Task: estimate the mBEEF result for a gallium substitutional on aluminum (site 1 of 6) in Al6CuNi3 (P3m1, no. 156) (with 4.17% gallium).
Answer: DOS near EF (about ±0.4 eV) 0.221 states/eV per atom